Ga vacancy decorated with 3 H near the a-HfO2/a-InGa3Zn2O8 heterointerface, 3.0 Å into the a-InGa3Zn2O8 from interface 1 by r2SCAN (remark: one site in one model; includes a wider rearrangement of the stack; the same calculation in HSE06 missed its lab check) => +3/0 trap level above the valence band edge of amorphous InGa3Zn2O8 0.65 eV
missing O atom near the interface of amorphous Al2O3 with amorphous InGa3Zn2O8, a-Al2O3 side, 4.0 Å from interface 2, site with 3 Al nearest neighbors by r2SCAN (remark: one site in one model; one charge is only metastable; the same calculation in HSE06 missed its lab check) => +1/0 trap level above the valence band edge of amorphous InGa3Zn2O8 2.03 eV